Cs₂PdH₂ (I4/mmm, No. 139)
functional: vdW-DF3-opt2
computed band gap: 1.35 eV

RbScC2S5O (P1)
functional: r2SCAN meta-GGA
mass per unit volume: 2.447 g cm⁻³
average nearest-neighbor distance: 1.797 Å
cell length a: 5.652 Å
b-axis lattice constant: 5.765 Å
unit-cell edge length c: 8.160 Å
avg. NN distance (O): 1.263 Å

Hf₂MoCu (Fm-3m, No. 225), keeping the Hf₂MoPd lattice
functional: DFT (PBEsol)
density of states N(E) averaged over approximately EF ± 0.2 eV: 0.713 states/eV per atom
mean Fermi velocity ⟨vF⟩: 4.051 10⁵ m/s

ScTi₂N (Cmmm, No. 65)
functional: HSE06 hybrid DFT
remark: without LO-TO splitting
maximum zone-center phonon frequency (no LO-TO splitting): 611 1/cm

PbTe₂ (I4/mcm, No. 140), +2.25% shear deformation between [110] and [001]
functional: r2SCAN meta-GGA
average nearest-neighbor distance: 2.974 Å
minimum first-shell distance around Pb: 3.365 Å
maximum first-shell Pb–neighbour separation r_max: 3.445 Å

Co₂B (dicobalt boride) (I4/mcm, No. 140)
functional: TM
formation energy from the elements: -0.30 eV per atom

trigonal dititanium carbide (R-3m, No. 166)
functional: rMS-RPBEl
density of states N(E) averaged over approximately EF ± 0.2 eV: 0.662 states/eV per atom
mean Fermi velocity ⟨vF⟩: 2.953 10⁵ m/s

ordered LiMg₀.₅Zn₀.₅ (Fm-3m, No. 225)
functional: LAK
formation energy from the elements: -0.10 eV per atom

TiNb₅W₂Al₄ (I4mm, No. 107)
functional: MACE-MPA-0 (machine-learned potential)
V/N: 16.7 Å^3/atom

Ba₂ZnGe (Fm-3m, No. 225)
functional: r2SCAN meta-GGA
density of states N(E) averaged over approximately EF ± 0.2 eV: 0.089 states/eV per atom

Ba3LaO4 (C2/m)
functional: SevenNet-0 (machine-learned potential)
remark: without LO-TO splitting
maximum zone-center phonon frequency (no LO-TO splitting): 306 1/cm

MgAg₂SiSe₄ (I-4, No. 82)
functional: DFT-LDA
me*: 0.12 m₀

RuRhPt₂Al₄ (P4mm, No. 99)
functional: optB86b-vdW
remark: doubtful: it includes the strain energy of another functional's geometry
formation energy from the elements: -0.92 eV per atom

ordered TaGe₀.₅Si₁.₅ (P4mm, No. 99)
functional: DFT (PBEsol)
V/N: 14.8 Å^3/atom

Y₂CuZnBi₂O₂ (P-4m2, No. 115)
functional: DFT-LDA
remark: without LO-TO splitting
maximum zone-center phonon frequency (no LO-TO splitting): 516 1/cm

A15 Ti₃Pt, P = 4.5 GPa
functional: SevenNet-0 (machine-learned potential)
remark: without LO-TO splitting
maximum zone-center phonon frequency (no LO-TO splitting): 223 1/cm